GaN(0001) fully capped at the top Ga atoms by NH$_{2}$ (three in four) and NH$_{3}$ (one in four), recoil ejection of NH3 from the surface, single trajectory, recoil energy 2.521 eV, whole NH$_{3}$ group kicked along the outward surface normal, 1 N–Ga bond to the surface, group's N atom 0.55 Å below the topmost atom, 1.05 nm² cell, 0 K by r2SCAN molecular dynamics (remark: may be off, as the trajectory didn't conserve energy well) -> normal kinetic energy of NH$_{3}$ at 134.8 fs 0.28 eV